First-principles data

1. an O vacancy near the interface of amorphous HfO2 on monolayer WS2, 1.6 Å into the amorphous HfO2 from interface 2, at a site bonded to 3 Hf: HISS (remark: one site in one model; one charge is only metastable; the defect moves or rebonds away from this site; not converged with the cell's size; a lower structure may be missing; the same calculation in HSE06 missed its lab check) transition level above valence band of monolayer WS2 (+2/0) 3.39 eV